Simulation summary

| compound | space group | method | index of refraction | optical birefringence | lab value |
|---|---|---|---|---|---|
| Na2ThTi3O9 | Pnma | r²SCAN, of the electrons alone, at long wavelengths | 2.284 | 0.112 | - |
| LuZrF7 | P21 | r²SCAN, of the electrons alone, at long wavelengths | 1.506 | 0.012 | - |
| Pb2ScTaO6 | R3 | r²SCAN, of the electrons alone, at long wavelengths | 2.390 | 0.039 | Pb2ScTaO6 (perovskite): refractive index = 2.443 (single crystal, at 700 nm, prism critical angle) |
| BaBeF4 | Pnma | r²SCAN, of the electrons alone, at long wavelengths | 1.485 | 0.014 | BaBeF4 (phase not stated): refractive index = 1.461 (at 589 nm, greatest principal value) |
| LiNdTi2O6 | Pmc21 | PBEsol, of the electrons alone, at long wavelengths | 2.388 | 0.094 | - |
| B2O3 | R3 | r²SCAN, of the electrons alone, at long wavelengths | 1.472 | 0.105 | B2O3 (amorphous): refractive index = 1.48; B2O3 (hexagonal, P3121): size of the birefringence = 0.033 |
| Rb2Na3(CN2)2(N3) | Fmmm | PBEsol, of the electrons alone, at long wavelengths | 1.699 | 0.092 | - |
| Na2Be(N3)N | P21/c | r²SCAN, of the electrons alone, at long wavelengths | 1.766 | 0.201 | - |
| BaSr2TiO5 | Immm | r²SCAN, of the electrons alone, at long wavelengths | 2.073 | 0.075 | - |
| Li2SeO4·H2O | P21 | r²SCAN, of the electrons alone, at long wavelengths | 1.531 | 0.038 | - |
| K2ZnOsO6 | Fm-3m | r²SCAN, of the electrons alone, at long wavelengths | 2.268 | 0.000 | - |
| SrZn2N2 | P-3m1 | r²SCAN, of the electrons alone, at long wavelengths | 2.712 | 0.017 | - |
| β-Ca2SiO4 | - | r²SCAN, of the electrons alone, at long wavelengths | 1.760 | 0.027 | refractive index = 1.715 (β (larnite), at 589 nm), size of the birefringence = 0.023 (larnite, at 589 nm) |
| K2Zr(BO3)2 | R-3m | r²SCAN, of the electrons alone, at long wavelengths | 1.744 | 0.167 | - |
| Ba2AlTaO6 | Fm-3m | r²SCAN, of the electrons alone, at long wavelengths | 2.077 | 0.000 | - |
| ZnSiO3 ilmenite | - | r²SCAN, of the electrons alone, at long wavelengths | 1.881 | 0.025 | ZnSiO3 (amorphous): refractive index = 1.65 (at 589 nm) |
| ABW-type RbAlSiO4 | - | r²SCAN, of the electrons alone, at long wavelengths | 1.544 | 0.005 | refractive index = 1.53 (at 589 nm, in the basal plane) |
| AgScS2 | R3m | r²SCAN, of the electrons alone, at long wavelengths | 2.728 | 0.082 | - |
| LiNbMoO6 | R3 | r²SCAN, of the electrons alone, at long wavelengths | 2.285 | 0.122 | - |
| Li2PbF4 | I422 | r²SCAN, of the electrons alone, at long wavelengths | 1.642 | 0.079 | - |
| LuGaF6 | Fm-3m | r²SCAN, of the electrons alone, at long wavelengths | 1.413 | 0.000 | - |
| Cu2BeHfTe4 | P-42m | r²SCAN, of the electrons alone | 2.779 | 0.030 | - |
| NaLiZrF6 | P-31m | r²SCAN, of the electrons alone, at long wavelengths | 1.464 | 0.005 | - |
| ThGeMoO7 | R3m | r²SCAN, of the electrons alone, at long wavelengths | 1.615 | 0.006 | - |